Computed values

At the optPBE-vdW level, ZnAg (space group P-3m1) shows a density of states within about 0.2 eV of the Fermi level of 0.302 states/eV per atom and a mean Fermi velocity of 9.937 10⁵ m/s.
At the HSE06 level, NiCu2Sn (space group Amm2) shows a density of states within about 0.2 eV of the Fermi level of 0.310 states/eV per atom.
According to MS-B86bl, SnTi2CGe2 (space group I-4m2) (on the lattice of SnSi2CGe2) has a density of states within about 0.2 eV of the Fermi level of 0.403 states/eV per atom.
At the MS-B86bl level, Cu3Si (space group I4/mmm) shows a density of states within about 0.2 eV of the Fermi level of 0.241 states/eV per atom and a mean Fermi velocity of 8.989 10⁵ m/s.
According to vdW-DF, RhAu (space group I41/amd) has a density of states within about 0.2 eV of the Fermi level of 1.065 states/eV per atom, a mean Fermi velocity of 2.939 10⁵ m/s, a spin polarisation near the Fermi level of -42.30 % and a largest spin moment on one atom of 0.919 μB.
According to r²SCAN, MgZr3 (space group I4/mmm) ((001) biaxial strain, ε_∥ = +1.5%, ε_⊥ = 0) (remark: doubtful: the average over energy may be far from the value at the Fermi level itself, and can even change the other way) has a density of states within about 0.2 eV of the Fermi level of 0.813 states/eV per atom.
At the PBEsol level, Zr3CuZn2 (space group P4mm) shows a density of states within about 0.2 eV of the Fermi level of 0.875 states/eV per atom, a Drude plasma energy (mean over directions) of 3.658 eV, a Drude plasma energy (in the basal plane) of 3.722 eV, a Drude plasma energy (along c) of 3.526 eV, a resistivity times mean free path, ρλ (mean over directions) of 15.12 10⁻¹⁶ Ω m² and a resistivity times mean free path, ρλ (in the basal plane) of 13.48 10⁻¹⁶ Ω m².
According to r²SCAN, La2ScSnN (space group P4/mmm) (remark: doubtful: the average over energy may be far from the value at the Fermi level itself, and can even change the other way) has a density of states within about 0.2 eV of the Fermi level of 0.865 states/eV per atom.
At the HSE06 level, CaCuZnAl (space group R3m) shows a density of states within about 0.2 eV of the Fermi level of 0.322 states/eV per atom and a mean Fermi velocity of 7.822 10⁵ m/s.
At the WC level, BaFe2PAs (space group I4mm) (+1.5% uniaxial strain along [100]) shows a density of states within about 0.2 eV of the Fermi level of 0.575 states/eV per atom.
At the PBEsol level, CoPdAg2In (space group P3m1) (+1.6% biaxial strain in the (0001) plane) shows a density of states within about 0.2 eV of the Fermi level of 1.075 states/eV per atom, a spin polarisation near the Fermi level of -65.47 %, a largest spin moment on one atom of 1.860 μB, an energy relative to the unstrained cell of 5.181 meV/atom and a mean in-plane stress, positive in tension of 2.932 GPa.
At the r2SCAN+rVV10 level, ZrNi2Si2 (space group I4/mmm) (biaxially strained by -0.75% in the (110) plane) shows a density of states within about 0.2 eV of the Fermi level of 0.536 states/eV per atom, an energy relative to the unstrained cell of 1.586 meV/atom and a mean in-plane stress, positive in tension of -2.597 GPa.